We ran PBEsol ΔSCF on r2SCAN geometries on N on O's site next to Ta on Hf's site in HfZrO4 [Pc] (polar orthorhombic phase, Hf and Zr in alternate (001) planes, charge 0, on the O site with 2 Hf at 2.13 to 2.25 Å and 2 Zr at 2.13 to 2.26 Å, atom: N with 1 Ta at 1.97 Å, 2 Zr at 2.12 to 2.23 Å, 1 Hf at 2.25 Å and 2 O at 2.50 to 2.51 Å, part of the defect) (remark: such values missed their lab check) and found that its N 1s binding energy minus that of nitrogen substituting for oxygen in charge state -1 is 0.52 eV.